Calculated properties

r²SCAN+rVV10 run on a free-standing (111) film of 6 cation layers cut from polar orthorhombic (Pca21) HfO2, polar axis c, with 1 × (OH⁻ added on the positive face and H⁺ added on the negative face), doped with 2 La for Hf and 1 O vacancy per 45 Å² cell, dopants in the outermost cation layer at the polarization's positive face (remark: not checked against measurements) finished: reaction energy for La doping that consumes hexagonal La2O3 and yields monoclinic HfO2 = -1.093 eV per La
rev-vdW-DF2 run on the reaction O3* → O2* + O* on Rh(111) precovered with 9.9 O per nm², 1.01 nm² cell (remark: this method missed its lab check on clean surfaces' barriers; the layer rearranges into a higher form than its reference, and a lower one may exist; the saddle has no imaginary mode on a rigid slab; the search may have missed a lower arrangement of the layer) finished: reverse activation energy relative to the separately adsorbed products = 1.75 eV
DFT-r2SCAN run on amorphous indium-gallium oxide (2:1 In:Ga), In atom (bonded to 6 O and 1 H; to 6 O without the defect; 1.89 Å from the defect) at an O vacancy holding one H (charge -1; as H on metal; the missing O was bonded to 2 In and 1 Ga; nearest metals Ga at 1.9 Å, In at 2.1 Å, In at 2.3 Å, In at 3.2 Å and Ga at 3.3 Å) (remark: not checked against measurements; a learned potential made the glass; metals trap two of the electrons, and in HSE06 such forms are almost never as stable as charge +1; without the cell's charged background, about 0.2 eV higher per unit of positive charge; with the core hole its sign may differ) finished: In 1s binding energy shift without final-state effects, relative to the In average in the defect-free film = 0.07 eV, ΔE_B(In 1s, initial state) with respect to the same site in the defect-free cell = 0.44 eV
DFT-PBEsol run on amorphous HfO2 with 6.7 OH per nm², band of the Hf-Cl stretch of Cl bonded to Hf (mixed with the antisymmetric Hf-O stretch of OH bonded to two Hf; one mode per cell) at the reacting site after the step O-H* + HfCl4 → O-HfCl3* + HCl, 1.2 nm² cell (remark: not checked against measurements; one small patch, and a learned potential made the glass; the product may have lower forms; less sure, as it couples to atoms that were held) finished: integrated IR absorption intensity per cell, polarised along the surface normal = 0.8 km/mol
DFT-PBEsol run on clean Ge(001)-(2×1) surface, band of the symmetric As-H stretch of AsH2 bonded to Ge (one mode per cell) at the reacting site after the step AsH3(g) → AsH2* + H* (at the two atoms of one dimer (bare Ge and bare Ge)), in-plane cell area of 2.6 nm² (remark: not checked against measurements; the product may have lower forms) finished: integrated IR absorption intensity per cell, polarised along the surface normal = 0.0 km/mol
DFT-r2SCAN run on amorphous gallium-zinc oxide (2:1 Ga:Zn), O atom (bonded to 2 Ga and 2 Zn; 3.65 Å from the defect) at interstitial H (charge +1; as a hydroxyl; nearest metals Ga at 2.4 Å, Ga at 2.5 Å, Zn at 2.5 Å, Ga at 2.6 Å and Ga at 3.4 Å) (remark: not checked against measurements; a learned potential made the glass; includes a lasting rearrangement of the glass; without the cell's charged background, about 0.2 eV higher per unit of positive charge; with the core hole its sign may differ) finished: O 1s binding energy shift without final-state effects, relative to the O average in the defect-free film = -0.06 eV, ΔE_B(O 1s, initial state) with respect to the same site in the defect-free cell = -0.18 eV
DD-PBE0 on HSE06 geometries run on rutile GeO2 in P4_2/mnm, Tc-for-Ge substitution, charge +1, spin 1, about C2h symmetry, nucleus: Tc with 6 O at 1.91 to 1.94 Å, part of the defect and with the most spin (remark: not checked against measurements; the ground state is unsure) finished: ⁹⁹Tc nuclear quadrupole coupling constant (NQCC), eQV_zz/h = 57.1 MHz
DFT-HSE06 run on P-vacancy defect near the interface of a pseudomorphically strained In0.5Ga0.5P epilayer on GaAs(001), in the In0.5Ga0.5P, 3.5 Å away from interface 1, site bonded to 2 gallium and 2 indium atoms (remark: one site in one model; shallow levels aren't counted) finished: q(E_F = E_VBM), GaAs = 1 e, stable charge state for the Fermi level at the GaAs conduction band minimum = -1 e
HSE06 on r²SCAN geometries run on amorphous In-Ga-Zn-O (In:Ga:Zn = 10:1:1), In atom (bonded to 5 O; to 6 O without the defect; 2.96 Å from the defect) at interstitial H (charge -1; as a hydroxyl; nearest metals In at 2.3 Å, Zn at 2.4 Å, In at 2.5 Å, In at 2.7 Å and In at 2.9 Å) (remark: such values missed their lab check, which had only other elements; a learned potential made the glass; it may ionize in a larger cell; metals trap two of the electrons, and in HSE06 such forms are almost never as stable as charge +1; includes a lasting rearrangement of the glass) finished: QCC C_Q for In-115 = 137 MHz
DFT-HSE06 run on tetragonal SrTiO3 in I4/mcm, Cd on Ti's site, net spin 1 μB at charge +1 and 0 μB at charge 0, in a metastable form at charge 0 (remark: depends on the cell's size; may include a distortion of the host itself; from an extrapolated curve; such barriers missed their lab check, and real ones can be far lower) finished: Marcus electron-capture barrier, q = +1 = 0.37 eV, classical barrier to hole trapping by the defect in charge state 0, from configuration-coordinate curves = 0.14 eV, Marcus barrier for hole capture in charge state 0 = 0.15 eV
DFT-r2SCAN run on C-type Y2O3, Si-for-Y substitution neighboring an O monovacancy, charge +2, C1 symmetry, atom: the defect's Si, with 4 O as neighbours finished: Einstein frequency along the stiffest axis (all other atoms fixed) = 600 1/cm, middle principal Einstein frequency of the atom with the rest of the lattice held fixed = 581 1/cm, lowest principal Einstein frequency of the atom with the rest of the lattice held fixed = 555 1/cm
ωB97X-D3(BJ) run on transition state of the gas-phase abstraction Ti(N(CH3)2)3Cp + CH3 → Ti(CH3NCH2)(N(CH3)2)2Cp + CH4, on the doublet potential energy surface finished: imaginary frequency magnitude = 1312 1/cm, net charge of the first reactant fragment from Hirshfeld population analysis = 0.06 e, N_α − N_β on the first reactant fragment = 0.42
B3LYP-D4/C-PCM run on 1st intermediate of aq. Ge-O cleavage by HF (Ge(OH)3-OGe(OH)3, cluster model for GeO2), 1 further explicit water, etchant at 1 mol/L, associative path; at this point: adduct finished: d(Ge–O) for the bond to the leaving group = 1.857 Å, germanium–fluorine distance in the new bond = 1.881 Å, ∠(new bond, bond to LG) = 177 deg
ωB97M-V//ωB97X-D3(BJ) run on gas-phase ion-pair formation e⁻ + SeCl(NHtBu) → SeCl⁻ + NHtBu⁺ (rearranged) + e⁻ (remark: not checked against measurements) finished: thermochemical reaction threshold ΔE(0 K) = 5.03 eV
r²SCAN with a full core hole run on amorphous gallium-zinc oxide (1:2 Ga:Zn), O atom (neighbours Zn at 1.90 Å (which has 4 O), Zn at 1.92 Å (4 O), Zn at 1.93 Å (4 O)), quenched structure 7, no defects, broadening of 1 eV, energy axis shifted so the ZnO peak matches experiment (remark: not checked against measurements; a learned potential made the glass) finished: O K-edge XANES peak height (absolute cross section, peak 1 of 4) = 0.81 Mb, O K-edge XAS peak cross-section (peak 2 of 4) = 0.76 Mb, photoabsorption cross-section σ at the 3rd of 4 O K-edge peaks = 0.88 Mb, maximum cross-section of the 4th of 4 peaks in the O K-edge absorption spectrum = 0.64 Mb
r²SCAN-D4/SMD//B3LYP-D4 with no outer waters run on aqueous conversion of [La(C3H3O4)(H2O)8]²⁺ (tricapped trigonal prismatic, singlet, ligand bound by 1 carboxyl O, protonated at carboxyl O) to [La(C3H3O4)(H2O)7]²⁺ (capped square antiprismatic, singlet, ligand bound by 2 carboxyl O, protonated at carboxyl O), balanced by liquid water; ligand, in any protonation state: malonate (remark: not checked against measurements) finished: standard Gibbs energy difference (products − reactants) at 25 °C = -4.3 kJ/mol
DFT-r2SCAN run on amorphous indium-gallium oxide (1:1 In:Ga), O atom (bonded to 1 In and 2 Ga; 2.86 Å from the defect) at interstitial H (charge +1; as a hydroxyl; nearest metals Ga at 2.5 Å, In at 2.6 Å, In at 2.9 Å, Ga at 3.1 Å and Ga at 3.2 Å) (remark: such values missed their lab check; a learned potential made the glass) finished: oxygen-17 quadrupolar coupling C_Q = 3.67 MHz, asymmetry parameter of the nuclear quadrupole interaction = 0.61
HSE06-D3(BJ)//r²SCAN+rVV10 with a CCSD(T) cluster correction run on OH-terminated amorphous SiO2 (4.1 OH nm⁻²), reaction O-H* + O-SiHMe(OEt)* → (O)2SiHMe* + EtOH (later ligand exchange; following O-H* + SiHMe(OEt)2 → O-SiHMe(OEt)* + EtOH; the grafted Si is bonded to one O of the surface), in-plane supercell area of 1.45 nm² (remark: not checked against measurements; one patch of a glass that a learned potential made; the reference surface relaxed to a lower form) finished: reaction energy to the separated products = 0.85 eV, reaction energy to the adsorbed products, before desorption = 0.43 eV, gaseous product desorption energy = 0.42 eV
DFT-r2SCAN run on amorphous In-Ga-Zn-O (In:Ga:Zn = 1:4:1), Zn atom (bonded to 4 O; to 5 O without the defect; 2.21 Å from the defect) at an O vacancy holding one H (charge +1; as H on metal; the missing O was bonded to 1 In, 1 Ga and 1 Zn; nearest metals Ga at 1.9 Å, In at 2.2 Å, Zn at 2.2 Å, Ga at 3.4 Å and Ga at 3.6 Å) (remark: such values missed their lab check; a learned potential made the glass) finished: C_Q (e²qQ/h) of ⁶⁷Zn = -9.6 MHz, asymmetry parameter of the nuclear quadrupole interaction = 0.30
optB86b-vdW run on HfSSe (S-Hf-Se from the bottom) on GaSe bilayer in AbbA CaB stacking, sites labeled bottom to top, uppercase for anions and lowercase for cations, strained to the same lattice parameter (remark: not checked against measurements; sensitive to the choice of valence shells) finished: ΔE_stack (reference: AbbA BcA) = 13.30 meV per unit cell, interlayer separation measured between the facing planes of atoms = 3.165 Å
DFT-HSE06 run on cubic InAl3P4 (indium aluminum phosphide) in P-43m, Si-for-P substitution, chemically ordered alloy (remark: not checked against measurements) finished: ZPL energy for electron capture by the 0 charge state = 1.72 eV, reorganization energy for electron capture by the q = 0 defect = 0.32 eV, avg. phonon energy (e⁻ capture at q = 0) = 36 meV, Huang–Rhys factor (lower bound) for electron capture in the 0 charge state = 8.9, classical nonradiative multiphonon (NMP) barrier for electron capture in charge state 0 = 1.53 eV, E_em (radiative e⁻ capture, initial charge 0) = 1.40 eV
r²SCAN+rVV10 run on hydroxylated bixbyite In2O3(111) (3.4 bridging OH nm⁻²), reaction OH* + HCOOH → O2CH* + H2O (surface group's replacement), A = 1.78 nm² per surface cell (remark: the product isn't quite the equation's) finished: ΔZPE of reaction (separated reactants → separated products) = -0.04 eV
DFT-r2SCAN run on orthorhombic IrSi (iridium silicide) in Pnma, interstitial Sb (Sb_{i}) diffusion, b is the shortest and c the longest lattice vector finished: Bader atomic charge of antimony in the transition-state configuration = 0.54 e, m_Sb at the TS = 0 Bohr magnetons, V_rel (saddle point) = 33.4 Å3, d_min(Sb-Ir) at the TS = 2.44 Å, d_min(Sb-Si) at the TS = 2.57 Å
DFT-r2SCAN run on tetragonal NbP (niobium phosphide) in I4_1md, freestanding 0.66 nm thick membrane with (112) surface orientation, made, asymmetric slab of 6 atomic layers, ordered N adlayer of 3.4 atoms/nm² on the Nb-terminated top surface, T = 300 K, transport along [1-10], projected onto atomic spheres (remark: magnetic here, unlike the bulk, perhaps spuriously; functionals differ widely on its moments) finished: G_ads/G_total (ballistic, adsorbed N) = 1.4 %, ballistic conductance projected onto layer 1 from the top (Nb), normalised to the total = 33.5 %, ballistic conductance projected onto layer 2 from the top (P), normalised to the total = 2.1 %, ballistic conductance projected onto layer 3 from the top (Nb), normalised to the total = 15.7 %, ballistic conductance projected onto layer 4 from the top (P), normalised to the total = 1.1 %, ballistic conductance projected onto layer 5 from the top (Nb), normalised to the total = 42.5 %